Computed values

compound & symmetry & case & method & remark & result \\
\hline
monoclinic CdMg$_{5}$S$_{6}$ & C2/m, No. 12 & - & r²SCAN & - & mean atomic volume 18.1 Å^3/atom \\
Dy2Pd2Cd & P4/mbm & - & r²SCAN & without LO-TO splitting & ω$_{max}$(Γ) 158 cm⁻¹ \\
monoclinic Sn$_{2}$TiCa$_{2}$O$_{8}$ & C2/m, No. 12 & evaluated at temperature T = 600 K & r²SCAN & - & lattice thermal conductivity (k$_{L}$) 3.6 W/m-K; isotopically pure κ$_{ph}$ 3.6 W/m-K; polycrystalline lattice thermal conductivity (100 nm grain size) 2.8 W/m-K; lattice thermal diffusivity α$_{L}$ 1.2 mm²/s; constant-volume heat capacity 2.90 MJ/(m³ K); C$_{v}$-weighted anharmonic phonon linewidth as % of frequency 5.2 \\
orthorhombic Cu$_{2}$Y$_{2}$O$_{5}$ & Pna2$_{1}$, No. 33 & - & HSE & - & clamped-ion dielectric permittivity ε(∞) 3.97; optical refractive index 1.99; birefringence magnitude 0.111; reflectance R (hν < E$_{g}$) 0.110; α$_{e}$ 14.0 Å³ per formula unit \\
AgAlO2 & P63/mmc & at 600 K & r²SCAN & - & phonon frequency at which cumulative κ$_{lat}$ reaches 50% of the total 137 cm⁻¹; phonon frequency at which cumulative κ$_{lat}$ reaches 90% of the total 413 cm⁻¹ \\
orthorhombic tin monosulfide & Pnma, No. 62 & CB electrons & HSE06 + spin-orbit coupling & - & thermopower S with 1e+18 carriers/cm³ at 600 K -479 μV K⁻¹; thermopower S with 1e+19 carriers/cm³ at 600 K -285 μV K⁻¹; thermopower S with 1e+20 carriers/cm³ at 600 K -132 μV K⁻¹; thermopower S with 1e+21 carriers/cm³ at 600 K -74 μV K⁻¹ \\
trigonal MgBi$_{4}$Te$_{7}$ & P$\bar{3}$m1, No. 164 & - & r2SCAN and r2SCAN+rVV10 & - & static relative permittivity 58.4 \\
cubic Au$_{3}$Lu$_{3}$Sb$_{4}$ & I$\bar{4}$3d, No. 220 & - & r²SCAN & - & Lu RMS displacement per axis at 0 K 0.037 Å; Au RMS displacement per axis at 0 K 0.035 Å; Sb RMS displacement per axis at 0 K 0.036 Å \\
orthorhombic Ba$_{2}$TeSe$_{3}$ & Immm, No. 71 & CB electrons & r2SCAN + spin-orbit coupling & The undoped crystal's own electrons and holes change the coefficient by 10 μV/K or more up to 10²¹ per cm³ at 300 K, up to 10²¹ at 600 K and up to 10²¹ at 900 K, and the second set's often at heavier doping and lower temperature too. Those values, of which some even have their sign reversed, hang on the overlap, and on giving electrons and holes the same relaxation time. r2SCAN can close a real gap. HSE06 gives these bands no gap & thermopower S with 1e+18 carriers/cm³ at 600 K -1 μV K⁻¹; thermopower S with 1e+19 carriers/cm³ at 600 K -1 μV K⁻¹; thermopower S with 1e+20 carriers/cm³ at 600 K -1 μV K⁻¹; thermopower S with 1e+21 carriers/cm³ at 600 K 2 μV K⁻¹ \\
monoclinic Al$_{2}$GaAs$_{3}$ & Cc, No. 9 & positive charge carriers (holes) & HSE06 + spin-orbit coupling & - & thermopower S with 1e+18 carriers/cm³ at 900 K 660 μV K⁻¹; thermopower S with 1e+19 carriers/cm³ at 900 K 462 μV K⁻¹; thermopower S with 1e+20 carriers/cm³ at 900 K 271 μV K⁻¹; thermopower S with 1e+21 carriers/cm³ at 900 K 118 μV K⁻¹ \\
orthorhombic barium nitridoborate & P2$_{1}$2$_{1}$2$_{1}$, No. 19 & evaluated at temperature T = 300 K & r²SCAN & - & phonon frequency at which cumulative κ$_{lat}$ reaches 50% of the total 33 cm⁻¹; phonon frequency at which cumulative κ$_{lat}$ reaches 90% of the total 99 cm⁻¹ \\
rhombohedral GaGeSe & R$\bar{3}$m, No. 166 & CB electrons & r2SCAN + spin-orbit coupling & The undoped crystal's own electrons and holes change the coefficient by 10 μV/K or more up to 10¹⁸ per cm³ at 900 K, and the second set's often at heavier doping and lower temperature too. Those values hang on the gap, and on giving electrons and holes the same relaxation time. r2SCAN usually makes a gap too narrow. HSE06 gives these bands a gap of 0.98 eV & thermopower S with 1e+18 carriers/cm³ at 600 K -310 μV K⁻¹; thermopower S with 1e+19 carriers/cm³ at 600 K -147 μV K⁻¹; thermopower S with 1e+20 carriers/cm³ at 600 K -123 μV K⁻¹ \\
BaPO3F & P21/c & - & r²SCAN & - & static relative permittivity 9.0 \\
Ba3Sc2Ge4O14 & C2 & - & r²SCAN & signs depend on the cell's orientation & EO coefficient r63 -1.83 pm/V; EO coefficient r52 -1.75 pm/V; EO coefficient r22 -1.54 pm/V; EO coefficient r12 1.12 pm/V; EO coefficient r43 0.95 pm/V; EO coefficient r32 0.50 pm/V \\
orthorhombic manganese orthogermanate & Pnma, No. 62 & evaluated at temperature T = 600 K & r2SCAN+U & - & 100 × F$_{cubic}$/F$_{harmonic}$ at classical thermal displacements 23; 4ph percentage of the scattering rate of heat-carrying modes 18; percentage of κ$_{lat}$ carried by phonon coherences 30 \\
AsS2 & C2 & - & r2SCAN + spin-orbit coupling & - & thermoelectric power of the undoped crystal along its lowest-resistivity direction at 900 K 549 μV K⁻¹; intrinsic Seebeck coefficient along the second most conductive axis at 900 K 579 μV K⁻¹; S (undoped, third-best conducting axis, 900 K) -958 μV K⁻¹ \\